Within r²SCAN, B at the Σ7 (321)[-111] symmetric tilt grain boundary in bcc W (1.06 solute atoms per nm²) (remark: this method missed its lab check) is found to have a strongest-binding-site segregation energy, relative to the most stable site in bulk W (negative if bound) of -3.54 eV.